First-principles data

Co1 Pt2 Si3 Ti3 (space group #156) was studied in r2SCAN meta-GGA, where its density of states within about 0.2 eV of the Fermi level equals 0.526 states/eV per atom.
Br1 Cl3 Cs2 Ge1 (space group #107) was studied in DFT (PBEsol), where its energy of formation equals -1.55 eV/atom.
Within DFT (PBEsol), La4 P2 Sb1 Se1 (space group #10) is found to have a volume of 28.5 Å³/atom.
Cd2 Mg1 Te6 Zn3 (space group #156) was studied in evGW0@PBEsol, where its calculated smallest direct gap equals 1.910 eV.
Ag3 Pd3 Sn2 (space group #160) was studied in DFT (PBEsol), where its density of states within about 0.2 eV of the Fermi level equals 0.326 states/eV per atom.
Within rev-vdW-DF2, Ge3 O8 Sn5 (space group #99) (+1.5% (001) biaxial strain) is found to have a mean electron mass of 0.28 m_e.
Within PET-OMat-S (machine-learned potential), C1 Ca1 Fe1 (space group #129) is found to have an elastic constant C44 of 22.77 GPa, a Poisson's ratio (Hill average) of 0.138, a longitudinal speed of sound in a polycrystal of 5.223 km/s, a transverse speed of sound in a polycrystal of 3.385 km/s and an elastic Debye temperature of 435.5 K.
Within DFT (PBEsol), La2 Na1 O6 Ta1 (space group #14) (under +1.5% shear between [010] and [001]) (remark: doubtful) is found to have a hole mass (harmonic mean over directions) of 2.961 m_e.